Calculated properties

Ga3InAl2As2N4 (P1, triclinic) was studied in PBE (remark: doubtful: it includes the strain energy of another functional's geometry), where its enthalpy of mixing ΔH_mix from the P31m end members Al2InGa3As6 and Al2InGa3N6 equals 162.2 meV atom⁻¹.